Relaxed structures from a DFT study of N2O adsorbed on Rh(111) precovered with 9.9 O per nm²

They can include metastable forms and reference structures, such as a clean host or a free molecule. Learned potentials proposed many of the starting structures, and made any amorphous part.

A slab (N2O11Rh64), relaxed in rev-vdW-DF2 with the first 32 atoms held:
77
Lattice="10.7803 0 0 -5.3901 9.336 0 0 0 25" pbc="T T F"
Rh 0 1.556 6
Rh 2.695 1.556 6
Rh 5.39 1.556 6
Rh 8.085 1.556 6
Rh -1.347 3.89 6
Rh 1.347 3.89 6
Rh 4.043 3.89 6
Rh 6.738 3.89 6
Rh -2.695 6.224 6
Rh 0 6.224 6
Rh 2.695 6.224 6
Rh 5.39 6.224 6
Rh -4.043 8.558 6
Rh -1.348 8.558 6
Rh 1.348 8.558 6
Rh 4.043 8.558 6
Rh 1.347 0.778 8.2
Rh 4.043 0.778 8.2
Rh 6.738 0.778 8.2
Rh 9.433 0.778 8.2
Rh 0 3.112 8.2
Rh 2.695 3.112 8.2
Rh 5.39 3.112 8.2
Rh 8.085 3.112 8.2
Rh -1.347 5.446 8.2
Rh 1.347 5.446 8.2
Rh 4.043 5.446 8.2
Rh 6.738 5.446 8.2
Rh -2.695 7.78 8.2
Rh 0 7.78 8.2
Rh 2.695 7.78 8.2
Rh 5.39 7.78 8.2
Rh 8.1 0.008 10.39
Rh 1.361 2.326 10.372
Rh 4.045 2.347 10.409
Rh 6.73 2.333 10.372
Rh 9.435 2.315 10.377
Rh -2.69 4.663 10.37
Rh -0.003 4.661 10.379
Rh 2.691 4.671 10.358
Rh 5.394 4.668 10.362
Rh -1.345 7.006 10.354
Rh 1.35 7.007 10.377
Rh 4.044 6.998 10.361
Rh 6.729 7.003 10.364
Rh -2.704 9.332 10.354
Rh 0.001 9.323 10.373
Rh 5.387 9.334 10.422
Rh -2.656 6.202 12.518
Rh 2.71 1.556 12.644
Rh 5.379 1.56 12.598
Rh -1.361 3.936 12.588
Rh 1.359 3.894 12.59
Rh 6.729 3.928 12.608
Rh -0.02 6.224 12.606
Rh 2.64 6.186 12.621
Rh 5.412 6.18 12.629
Rh 1.331 8.528 12.607
Rh -0.046 1.556 12.663
Rh 8.115 1.57 12.673
Rh 4.036 3.898 12.657
Rh -1.313 8.525 12.672
Rh 4.011 8.554 12.701
Rh -4.039 8.516 12.829
O 6.732 0.773 13.833
O -0.004 3.195 13.847
O 4.068 0.806 13.863
O 1.331 0.861 13.885
O 8.078 3.195 13.865
O 2.649 4.636 13.899
O 5.41 4.62 13.903
O -2.6 7.599 13.886
O 2.624 7.715 13.881
O 5.321 7.688 13.906
N 0.037 6.154 14.664
N 0.365 5.9 15.724
O 0.678 5.655 16.835

A slab (N2O11Rh64), relaxed in rev-vdW-DF2 with the first 32 atoms held:
77
Lattice="10.7803 0 0 -5.3901 9.336 0 0 0 25" pbc="T T F"
Rh 0 1.556 6
Rh 2.695 1.556 6
Rh 5.39 1.556 6
Rh 8.085 1.556 6
Rh -1.347 3.89 6
Rh 1.347 3.89 6
Rh 4.043 3.89 6
Rh 6.738 3.89 6
Rh -2.695 6.224 6
Rh 0 6.224 6
Rh 2.695 6.224 6
Rh 5.39 6.224 6
Rh -4.043 8.558 6
Rh -1.348 8.558 6
Rh 1.348 8.558 6
Rh 4.043 8.558 6
Rh 1.347 0.778 8.2
Rh 4.043 0.778 8.2
Rh 6.738 0.778 8.2
Rh 9.433 0.778 8.2
Rh 0 3.112 8.2
Rh 2.695 3.112 8.2
Rh 5.39 3.112 8.2
Rh 8.085 3.112 8.2
Rh -1.347 5.446 8.2
Rh 1.347 5.446 8.2
Rh 4.043 5.446 8.2
Rh 6.738 5.446 8.2
Rh -2.695 7.78 8.2
Rh 0 7.78 8.2
Rh 2.695 7.78 8.2
Rh 5.39 7.78 8.2
Rh -1.348 2.335 10.326
Rh 4.044 2.337 10.338
Rh -4.044 7.004 10.326
Rh 1.349 7.005 10.339
Rh 5.403 0.006 10.384
Rh 8.08 -0.001 10.414
Rh 1.349 2.329 10.376
Rh 6.736 2.328 10.411
Rh 0.001 4.664 10.378
Rh 2.708 4.675 10.384
Rh 5.385 4.667 10.414
Rh 8.079 4.664 10.351
Rh -1.347 6.997 10.377
Rh 4.041 6.996 10.411
Rh -2.694 9.332 10.377
Rh 5.384 9.332 10.352
Rh 2.608 1.509 12.62
Rh 0.005 1.572 12.562
Rh 1.254 3.843 12.603
Rh -1.338 3.897 12.558
Rh -2.693 6.24 12.561
Rh -0.09 6.176 12.63
Rh -1.439 8.508 12.603
Rh -4.032 8.566 12.56
Rh 5.375 1.526 12.692
Rh 8.074 1.556 12.668
Rh 4.008 3.906 12.688
Rh 6.74 3.901 12.745
Rh 2.677 6.192 12.692
Rh 5.379 6.224 12.669
Rh 1.311 8.573 12.689
Rh 4.045 8.569 12.745
O 3.946 0.705 13.843
O 2.586 3.072 13.836
O 1.25 5.372 13.847
O -0.11 7.74 13.841
O 9.515 0.871 13.863
O 5.347 3.092 13.896
O 8.204 3.149 13.861
O 6.822 5.539 13.866
O 2.652 7.76 13.895
O 5.508 7.816 13.86
O 1.469 0.862 15.8
N 2.381 1.4 16.349
N 3.248 1.913 16.868

A slab (N2O11Rh64), relaxed in rev-vdW-DF2 with the first 32 atoms held:
77
Lattice="10.7803 0 0 -5.3901 9.336 0 0 0 25" pbc="T T F"
Rh 0 1.556 6
Rh 2.695 1.556 6
Rh 5.39 1.556 6
Rh 8.085 1.556 6
Rh -1.347 3.89 6
Rh 1.347 3.89 6
Rh 4.043 3.89 6
Rh 6.738 3.89 6
Rh -2.695 6.224 6
Rh 0 6.224 6
Rh 2.695 6.224 6
Rh 5.39 6.224 6
Rh -4.043 8.558 6
Rh -1.348 8.558 6
Rh 1.348 8.558 6
Rh 4.043 8.558 6
Rh 1.347 0.778 8.2
Rh 4.043 0.778 8.2
Rh 6.738 0.778 8.2
Rh 9.433 0.778 8.2
Rh 0 3.112 8.2
Rh 2.695 3.112 8.2
Rh 5.39 3.112 8.2
Rh 8.085 3.112 8.2
Rh -1.347 5.446 8.2
Rh 1.347 5.446 8.2
Rh 4.043 5.446 8.2
Rh 6.738 5.446 8.2
Rh -2.695 7.78 8.2
Rh 0 7.78 8.2
Rh 2.695 7.78 8.2
Rh 5.39 7.78 8.2
Rh 4.04 2.333 10.33
Rh -4.033 7.002 10.346
Rh 0 0.001 10.358
Rh 2.701 0.006 10.405
Rh 5.382 0.006 10.395
Rh 8.084 0 10.359
Rh -1.349 2.336 10.367
Rh 1.334 2.319 10.402
Rh 6.75 2.318 10.399
Rh -2.689 4.662 10.382
Rh -0.004 4.662 10.379
Rh 2.696 4.668 10.371
Rh 5.387 4.661 10.372
Rh -1.348 7.005 10.373
Rh 1.343 7.004 10.357
Rh 4.052 7.01 10.38
Rh 2.727 6.233 12.548
Rh 1.34 3.916 12.571
Rh 4.034 3.925 12.649
Rh 6.723 3.906 12.58
Rh -2.759 6.224 12.605
Rh 0.045 6.222 12.601
Rh 5.326 6.236 12.584
Rh -4.055 8.546 12.576
Rh 4.029 8.539 12.627
Rh 1.342 8.555 12.583
Rh 0.023 1.547 12.682
Rh 8.054 1.55 12.687
Rh 2.676 1.596 12.677
Rh 5.385 1.589 12.677
Rh -1.363 3.95 12.795
Rh -1.359 8.504 12.805
O 4.027 0.81 13.888
O 9.433 2.317 13.886
O 2.634 3.195 13.87
O 5.428 3.186 13.873
O 0.12 4.736 13.894
O 7.938 4.737 13.897
O -2.828 7.721 13.898
O 0.112 7.722 13.897
O 2.64 9.27 13.863
O 5.426 9.267 13.852
O 2.808 6.236 14.631
N 5.075 6.232 14.6
N 4.006 6.229 15.131

A slab (N2O11Rh64), relaxed in rev-vdW-DF2 with the first 32 atoms held:
77
Lattice="10.7803 0 0 -5.3901 9.336 0 0 0 25" pbc="T T F"
Rh 0 1.556 6
Rh 2.695 1.556 6
Rh 5.39 1.556 6
Rh 8.085 1.556 6
Rh -1.347 3.89 6
Rh 1.347 3.89 6
Rh 4.043 3.89 6
Rh 6.738 3.89 6
Rh -2.695 6.224 6
Rh 0 6.224 6
Rh 2.695 6.224 6
Rh 5.39 6.224 6
Rh -4.043 8.558 6
Rh -1.348 8.558 6
Rh 1.348 8.558 6
Rh 4.043 8.558 6
Rh 1.347 0.778 8.2
Rh 4.043 0.778 8.2
Rh 6.738 0.778 8.2
Rh 9.433 0.778 8.2
Rh 0 3.112 8.2
Rh 2.695 3.112 8.2
Rh 5.39 3.112 8.2
Rh 8.085 3.112 8.2
Rh -1.347 5.446 8.2
Rh 1.347 5.446 8.2
Rh 4.043 5.446 8.2
Rh 6.738 5.446 8.2
Rh -2.695 7.78 8.2
Rh 0 7.78 8.2
Rh 2.695 7.78 8.2
Rh 5.39 7.78 8.2
Rh -1.348 2.336 10.326
Rh 4.044 2.337 10.339
Rh -4.043 7.003 10.325
Rh 1.349 7.005 10.339
Rh 5.403 0.006 10.384
Rh 8.08 -0.001 10.414
Rh 1.349 2.329 10.377
Rh 6.736 2.328 10.411
Rh 0.001 4.664 10.379
Rh 2.708 4.675 10.384
Rh 5.385 4.668 10.414
Rh 8.08 4.664 10.352
Rh -1.346 6.997 10.377
Rh 4.041 6.996 10.411
Rh -2.694 9.332 10.377
Rh 5.384 9.333 10.35
Rh -4.034 8.564 12.548
Rh 2.606 1.509 12.626
Rh 0.004 1.572 12.563
Rh 1.255 3.842 12.605
Rh -1.337 3.897 12.56
Rh -2.692 6.24 12.562
Rh -0.089 6.176 12.631
Rh -1.44 8.509 12.603
Rh 5.373 1.524 12.693
Rh 8.074 1.556 12.668
Rh 4.007 3.905 12.688
Rh 6.74 3.901 12.745
Rh 2.678 6.193 12.692
Rh 5.379 6.224 12.669
Rh 1.312 8.573 12.689
Rh 4.045 8.569 12.743
O 3.944 0.704 13.847
O 2.588 3.071 13.838
O 1.251 5.372 13.846
O -0.109 7.741 13.839
O 9.514 0.87 13.864
O 5.348 3.092 13.895
O 8.203 3.149 13.861
O 6.821 5.539 13.865
O 2.653 7.76 13.895
O 5.511 7.819 13.861
N 1.391 0.71 16.033
O -2.813 8.047 16.062
N -3.419 9.07 16.055

A slab (N2O11Rh64), relaxed in rev-vdW-DF2 with the first 32 atoms held:
77
Lattice="10.7803 0 0 -5.3901 9.336 0 0 0 25" pbc="T T F"
Rh 0 1.556 6
Rh 2.695 1.556 6
Rh 5.39 1.556 6
Rh 8.085 1.556 6
Rh -1.347 3.89 6
Rh 1.347 3.89 6
Rh 4.043 3.89 6
Rh 6.738 3.89 6
Rh -2.695 6.224 6
Rh 0 6.224 6
Rh 2.695 6.224 6
Rh 5.39 6.224 6
Rh -4.043 8.558 6
Rh -1.348 8.558 6
Rh 1.348 8.558 6
Rh 4.043 8.558 6
Rh 1.347 0.778 8.2
Rh 4.043 0.778 8.2
Rh 6.738 0.778 8.2
Rh 9.433 0.778 8.2
Rh 0 3.112 8.2
Rh 2.695 3.112 8.2
Rh 5.39 3.112 8.2
Rh 8.085 3.112 8.2
Rh -1.347 5.446 8.2
Rh 1.347 5.446 8.2
Rh 4.043 5.446 8.2
Rh 6.738 5.446 8.2
Rh -2.695 7.78 8.2
Rh 0 7.78 8.2
Rh 2.695 7.78 8.2
Rh 5.39 7.78 8.2
Rh 8.096 0.005 10.376
Rh 10.774 0 10.421
Rh 1.362 2.328 10.351
Rh 4.051 2.329 10.376
Rh 6.729 2.342 10.371
Rh 9.437 2.32 10.371
Rh -2.683 4.676 10.367
Rh -0.011 4.674 10.365
Rh 2.683 4.671 10.364
Rh 5.401 4.666 10.382
Rh -1.358 7.006 10.402
Rh 1.348 7 10.391
Rh 4.048 6.998 10.364
Rh 6.725 7.004 10.388
Rh -2.706 9.328 10.355
Rh -0.001 9.317 10.363
Rh 1.339 3.908 12.535
Rh 3.992 3.86 12.536
Rh 8.131 1.546 12.63
Rh 5.371 1.627 12.604
Rh -1.322 3.943 12.597
Rh 6.719 3.854 12.617
Rh -2.679 6.191 12.622
Rh -0.022 6.245 12.621
Rh 2.628 6.159 12.634
Rh 1.31 8.536 12.582
Rh -1.309 8.581 12.632
Rh -0.03 1.597 12.659
Rh 2.71 1.614 12.65
Rh 3.996 8.597 12.674
Rh 5.33 6.191 12.838
Rh -4.033 8.558 12.808
O 6.721 0.782 13.803
O 8.121 3.114 13.832
O 2.598 7.736 13.844
O 4.07 0.839 13.864
O 1.341 0.894 13.876
O 0.068 3.239 13.861
O 3.893 5.253 13.902
O 6.794 5.369 13.88
O -2.569 7.713 13.873
O 5.3 7.841 13.928
N -0.005 6.229 14.668
N -0.093 6.339 15.795
O -0.173 6.444 16.969

A slab (N2O11Rh64), relaxed in rev-vdW-DF2 with the first 32 atoms held:
77
Lattice="10.7803 0 0 -5.3901 9.336 0 0 0 25" pbc="T T F"
Rh 0 1.556 6
Rh 2.695 1.556 6
Rh 5.39 1.556 6
Rh 8.085 1.556 6
Rh -1.347 3.89 6
Rh 1.347 3.89 6
Rh 4.043 3.89 6
Rh 6.738 3.89 6
Rh -2.695 6.224 6
Rh 0 6.224 6
Rh 2.695 6.224 6
Rh 5.39 6.224 6
Rh -4.043 8.558 6
Rh -1.348 8.558 6
Rh 1.348 8.558 6
Rh 4.043 8.558 6
Rh 1.347 0.778 8.2
Rh 4.043 0.778 8.2
Rh 6.738 0.778 8.2
Rh 9.433 0.778 8.2
Rh 0 3.112 8.2
Rh 2.695 3.112 8.2
Rh 5.39 3.112 8.2
Rh 8.085 3.112 8.2
Rh -1.347 5.446 8.2
Rh 1.347 5.446 8.2
Rh 4.043 5.446 8.2
Rh 6.738 5.446 8.2
Rh -2.695 7.78 8.2
Rh 0 7.78 8.2
Rh 2.695 7.78 8.2
Rh 5.39 7.78 8.2
Rh 8.096 0.005 10.378
Rh 10.773 0.001 10.422
Rh 1.361 2.328 10.353
Rh 4.051 2.329 10.376
Rh 6.731 2.341 10.371
Rh 9.437 2.32 10.375
Rh -2.684 4.675 10.369
Rh -0.01 4.673 10.358
Rh 2.687 4.669 10.365
Rh 5.402 4.666 10.38
Rh -1.36 7.007 10.39
Rh 1.352 7.001 10.382
Rh 4.05 6.998 10.367
Rh 6.724 7.006 10.392
Rh -2.707 9.329 10.359
Rh 0 9.319 10.364
Rh 1.335 3.921 12.543
Rh 3.99 3.862 12.535
Rh 8.134 1.545 12.628
Rh 5.369 1.625 12.602
Rh 6.719 3.855 12.616
Rh -1.322 3.958 12.618
Rh -2.667 6.192 12.64
Rh -0.025 6.245 12.553
Rh 1.3 8.525 12.596
Rh -1.304 8.571 12.646
Rh -0.028 1.601 12.659
Rh 2.705 1.614 12.651
Rh 2.61 6.157 12.651
Rh 3.99 8.591 12.675
Rh 5.33 6.196 12.83
Rh -4.031 8.559 12.812
O 6.721 0.781 13.8
O 8.119 3.113 13.834
O 4.069 0.837 13.862
O 1.339 0.896 13.881
O 0.069 3.248 13.865
O 3.894 5.255 13.899
O 6.791 5.37 13.878
O -2.566 7.713 13.884
O 2.59 7.732 13.853
O 5.299 7.84 13.927
N -0.013 6.258 15.612
N -0.104 6.398 16.736
O -0.198 6.541 17.908

A slab (N2O11Rh64), relaxed in rev-vdW-DF2 with the first 32 atoms held:
77
Lattice="10.7803 0 0 -5.3901 9.336 0 0 0 25" pbc="T T F"
Rh 0 1.556 6
Rh 2.695 1.556 6
Rh 5.39 1.556 6
Rh 8.085 1.556 6
Rh -1.347 3.89 6
Rh 1.347 3.89 6
Rh 4.043 3.89 6
Rh 6.738 3.89 6
Rh -2.695 6.224 6
Rh 0 6.224 6
Rh 2.695 6.224 6
Rh 5.39 6.224 6
Rh -4.043 8.558 6
Rh -1.348 8.558 6
Rh 1.348 8.558 6
Rh 4.043 8.558 6
Rh 1.347 0.778 8.2
Rh 4.043 0.778 8.2
Rh 6.738 0.778 8.2
Rh 9.433 0.778 8.2
Rh 0 3.112 8.2
Rh 2.695 3.112 8.2
Rh 5.39 3.112 8.2
Rh 8.085 3.112 8.2
Rh -1.347 5.446 8.2
Rh 1.347 5.446 8.2
Rh 4.043 5.446 8.2
Rh 6.738 5.446 8.2
Rh -2.695 7.78 8.2
Rh 0 7.78 8.2
Rh 2.695 7.78 8.2
Rh 5.39 7.78 8.2
Rh 1.35 2.333 10.33
Rh 2.687 0 10.354
Rh 8.097 0.005 10.38
Rh 10.778 0.001 10.423
Rh 4.048 2.332 10.381
Rh 6.74 2.34 10.356
Rh 9.43 2.316 10.39
Rh -0.013 4.664 10.356
Rh 2.698 4.665 10.373
Rh 5.398 4.673 10.382
Rh 8.083 4.665 10.407
Rh -1.36 6.991 10.35
Rh 1.35 6.996 10.372
Rh 4.049 7.001 10.361
Rh 6.723 7.005 10.396
Rh 0.003 9.331 10.365
Rh 1.331 3.933 12.545
Rh -0.017 6.227 12.533
Rh -1.317 8.54 12.53
Rh 5.306 1.488 12.614
Rh 2.704 1.574 12.56
Rh 3.928 3.846 12.615
Rh -1.323 3.939 12.627
Rh -2.63 6.227 12.65
Rh 2.612 6.19 12.612
Rh 1.268 8.523 12.584
Rh 8.098 1.512 12.676
Rh 0.001 1.591 12.691
Rh 4.01 8.603 12.673
Rh 6.706 3.853 12.781
Rh 5.344 6.226 12.837
Rh -4.002 8.584 12.8
O 6.654 0.71 13.84
O 2.583 7.748 13.825
O 1.453 0.916 13.891
O 5.228 3.017 13.852
O 8.176 3.079 13.867
O 0.083 3.238 13.867
O 3.86 5.348 13.883
O 6.834 5.465 13.896
O -2.494 7.795 13.887
O 5.32 7.872 13.932
N 0.018 6.282 15.789
N -0.071 6.382 16.917
O -0.162 6.486 18.095
